First-principles data

Ag3 B1 O3 (space group R-3c) by DFT-r2SCAN → magnetization M 0.00 Bohr magnetons per atom